First-principles data

Sn2TiGeO8 in P-1 by GGA-PBEsol → mean bond length at the Ti site for 6-fold coordination 1.967 Å